Calculated properties

Crystal & Case & Method & Result \\
\hline
first transition state in the aqueous cleavage of the Ga-P bond of Ga(OH)2(H2O)-PH2 (a cluster model of GaP) by acetic acid & 3 further explicit waters, etchant at 1 mol/L, a path on which the metal first binds the new group; at this point: Ga-O forms & B3LYP-D4/C-PCM & Ga-P distance (bond to the leaving group) 2.324 Å; magnitude of the imaginary frequency 107 cm-1; Ga-O distance (forming bond) 2.674 Å; angle between the forming bond and the bond to the leaving group 84 degrees \\
first intermediate (IM1) of the aqueous GaCl$_{2}$(H$_{2}$O)-PH$_{2}$ + HF reaction (Ga–P cleavage, GaP cluster model) & 3 further explicit waters, etchant at 1 mol/L, a path on which the metal first binds the new group; at this point: with the bond whole and a new group other than water on the metal & B3LYP-D4/C-PCM & Ga-P distance (bond to the leaving group) 2.335 Å; Ga-F distance (new bond) 1.878 Å; angle between the new bond and the bond to the leaving group 111 degrees \\